Computed values

Formula; Case; Theory; Remark; E_B(O 1s) − ⟨E_B(O 1s, defect-free film)⟩ [eV]
amorphous form of InGaZnO₄; "O atom (of a hydroxyl; neighbours Ga at 1.98 Å (which has 5 O), In at 2.20 Å (6 O), Zn at 2.30 Å (5 O); H at 0.969 Å; 0.97 Å from the defect) at interstitial H (charge +1; as a hydroxyl; nearest metals Zn at 2.5 Å, Ga at 2.5 Å, In at 2.6 Å, Zn at 2.6 Å and In at 2.9 Å)"; HSE06 ΔSCF on r²SCAN geometries; "a learned potential made the glass; includes a lasting rearrangement of the glass; without the cell's charged background, about 0.2 eV higher per unit of positive charge"; 1.68